Calculated properties

* Rb2HgSnSe4 [I-42m]: SevenNet-l3i5 (machine-learned potential) Voigt–Reuss–Hill shear modulus 5.67 GPa, Hill Young's modulus EH 15.15 GPa, single-crystal elastic constant C11 24.38 GPa, single-crystal elastic constant C12 11.08 GPa, single-crystal elastic constant C13 6.17 GPa, single-crystal elastic constant C33 46.36 GPa